First-principles data

Compound & Case & Functional & Remark & (+1/-1) charge transition level above the VBM of amorphous ZrO₂ [eV] \\
\hline
an O vacancy with added H near the interface of amorphous ZrO2 on amorphous Al2O3 & 5.2 Å into the amorphous Al2O3 from interface 1 & TASK & one site in one model; includes a wider rearrangement of the stack; its depth differs with its charge; the same calculation in HSE06 missed its lab check & 4.32 \\